Simulation summary

Formula	Case	Method	Remark	F 1s binding energy (referenced to the vacuum level of the adsorbate-free surface, calibrated to one measured line) [eV]
(101) face of alpha-cristobalite SiO₂ carrying 4.9 hydroxyls per square nanometre as single silanols	F atom (in a molecule with no bond to the surface; bonded to I; F-I 1.89 Å; one of 4 alike) of intact adsorbed IF5, 0.61 nm⁻² coverage	HSE06 ΔSCF on r²SCAN+rVV10 geometries	its lab check passed, but had no case like this	691.62